First-principles data

1. cyclo[C(CHCH3)CHCHCHCH]* ⟶ cyclo[C(CCH3)CHCHCHCH]* + H* on CoSi2(111) with Si termination: harmonic transition-state theory on rev-vdW-DF2 (remark: this method missed its lab check on barriers) log10 of the forward rate constant in s⁻¹ at 200 °C 5.9, log10 of the forward rate constant in s⁻¹ at 300 °C 7.2, log10 of the forward rate constant in s⁻¹ at 400 °C 8.1, log10 kb (s⁻¹ per site, unit coverages) at 300 °C 9.6, log10 of the reactive sticking probability at 300 °C 0.0